DFT results

hexagonal KCuTe (space group #187), neutral K self-interstitial (K$_{\mathrm{i}}$), relative to the pure elements, supercell of 24 atoms
functional: LDA
remark: doubtful: it includes the strain energy of another functional's geometry
formation energy E$_{f}$: 1.12 eV

tetragonal ZrTaNb$_{2}$ (space group #123), neutral Zr on the Ta site (Zr$_{\mathrm{Ta}}$), relative to the pure elements, supercell of 32 atoms
functional: PBEsol
formation energy E$_{f}$: 0.28 eV

Ta4FeZn (space group P4/mcc), neutral Fe-on-Zn antisite, 24-atom cell, from the pure elements
functional: PBEsol
formation energy E$_{f}$: -0.27 eV

rhombohedral Mg$_{3}$Zn$_{4}$S$_{2}$Se$_{5}$ (space group #160), neutral vacant Mg site (Vac$_{\mathrm{Mg}}$) (next to 3 S and 1 Se), relative to the pure elements, supercell of 42 atoms
functional: r²SCAN
formation energy E$_{f}$: 6.35 eV

monoclinic Pd$_{3}$NiSi$_{4}$ (space group #6), neutral vacant Si site (Vac$_{\mathrm{Si}}$) (site 3 of 4), relative to the pure elements, supercell of 32 atoms
functional: AM05
remark: doubtful: it includes the strain energy of another functional's geometry
formation energy E$_{f}$: 1.35 eV

tetragonal ordered Ta$_{0.5}$Nb$_{0.5}$Pt$_{7}$ (space group #123), neutral Ta on the Pt site (Ta$_{\mathrm{Pt}}$) (site 4 of 5), relative to the pure elements, supercell of 32 atoms
functional: SevenNet-l3i5 (machine-learned potential)
formation energy E$_{f}$: -0.64 eV

triclinic In$_{4}$Ga$_{2}$PAs$_{5}$ (space group #1), neutral vacant In site (Vac$_{\mathrm{In}}$) (site 2 of 4), relative to the pure elements, supercell of 36 atoms
functional: r2SCAN+D3(BJ)
formation energy E$_{f}$: 4.08 eV

tetragonal Ca$_{2}$ScAg$_{3}$ (space group #123), neutral vacant Ca site (Vac$_{\mathrm{Ca}}$), relative to the pure elements, supercell of 24 atoms
functional: HSE06
remark: doubtful: it includes the strain energy of another functional's geometry
formation energy E$_{f}$: 1.55 eV

cubic Ra$_{2}$FeTaO$_{6}$ (space group #225), neutral vacant Fe site (Vac$_{\mathrm{Fe}}$), relative to the pure elements, supercell of 40 atoms
functional: MS1
remark: not the ground state; doubtful: it includes the strain energy of another functional's geometry
formation energy E$_{f}$: 7.12 eV

rhombohedral La$_{4}$AsTe$_{3}$ (space group #166), neutral vacant Te site (Vac$_{\mathrm{Te}}$) (site 2 of 2), relative to the pure elements, supercell of 32 atoms
functional: HSE06
remark: doubtful: it includes the strain energy of another functional's geometry
formation energy E$_{f}$: 4.19 eV

Y8Si5As (space group I-4), neutral Y vacancy (site 2 of 2), 28-atom cell, from the pure elements
functional: LDA
remark: doubtful: it includes the strain energy of another functional's geometry
formation energy E$_{f}$: 3.37 eV

tetragonal Hf$_{4}$CuZn (space group #124), neutral Hf on the Cu site (Hf$_{\mathrm{Cu}}$), relative to the pure elements, supercell of 24 atoms
functional: BEEF-vdW
remark: doubtful: it includes the strain energy of another functional's geometry
formation energy E$_{f}$: 1.34 eV

monoclinic Ga$_{7}$P$_{3}$As$_{3}$Sb (space group #8), neutral As self-interstitial (As$_{\mathrm{i}}$), relative to the pure elements, supercell of 42 atoms
functional: LDA
remark: doubtful: it includes the strain energy of another functional's geometry
formation energy E$_{f}$: 2.58 eV

rhombohedral RbSnCl$_{3}$ (space group #148), neutral vacant Rb site (Vac$_{\mathrm{Rb}}$), relative to the pure elements, supercell of 30 atoms
functional: r2SCAN+D3(BJ)-ATM
remark: doubtful: it includes the strain energy of another functional's geometry
formation energy E$_{f}$: 4.48 eV

trigonal Ga$_{6}$PAs$_{5}$ (space group #157), neutral vacant As site (Vac$_{\mathrm{As}}$) (site 1 of 2), relative to the pure elements, supercell of 36 atoms
functional: PBEsol
remark: doubtful
formation energy E$_{f}$: 2.86 eV

tetragonal Tl$_{2}$MnSnTe$_{4}$ (space group #121), neutral Te on the Sn site (Te$_{\mathrm{Sn}}$), relative to the pure elements, supercell of 32 atoms
functional: r²SCAN
remark: not the ground state
formation energy E$_{f}$: 1.69 eV